A neutral lanthanum-on-indium antisite in trigonal In3AgRh2La3 (space group #157) (supercell of 27 atoms) was studied in PBEsol, where its density of states within about 0.4 eV of the Fermi level equals 0.646 states/eV per atom.
A lead atom occupying a silver lattice site in tetragonal Al3Zn4AgBa2 (space group #115) (1 in every 4 substituted) was studied in HSE06, where its density of states within about 0.4 eV of the Fermi level equals 0.434 states/eV per atom.
Within r2SCAN, a selenium atom occupying a phosphorus lattice site (next to 2 Al and 2 In) in monoclinic Al4In2N3P3 (space group #8) (16.7% Se-doped) is found to have a density of states within about 0.4 eV of the Fermi level of 0.132 states/eV per atom.
An oxygen atom occupying a carbon lattice site (next to 5 Nb and 1 Ti) in monoclinic WNb2TiC2 (space group #6) (1 in every 8 substituted) was studied in vdW-DF3-opt2, where its density of states within about 0.4 eV of the Fermi level equals 0.458 states/eV per atom.
A neutral niobium vacancy in tetragonal Pt9CrNb2 (space group #123) (supercell of 24 atoms) was studied in PBEsol, where its density of states within about 0.4 eV of the Fermi level equals 0.809 states/eV per atom, its spin polarisation near the Fermi level equals 37.74 %, its net spin moment of the cell equals 6.059 μB and its largest spin moment on one atom equals 3.147 μB.
Within PBEsol, a tungsten atom occupying a vanadium lattice site in cubic Ir3V (space group #221) (1 in every 8 substituted) is found to have a density of states within about 0.4 eV of the Fermi level of 0.671 states/eV per atom.
Within r2SCAN, WCo2Pt (space group I-4m2) is found to have a density of states within about 0.4 eV of the Fermi level of 0.625 states/eV per atom, a spin polarisation near the Fermi level of -1.62 % and a largest spin moment on one atom of 1.665 μB.
Within r2SCAN, a selenium atom occupying a sulfur lattice site in rhombohedral BiLa2S (space group #166) (14.3% Se-doped) is found to have a density of states within about 0.4 eV of the Fermi level of 0.450 states/eV per atom.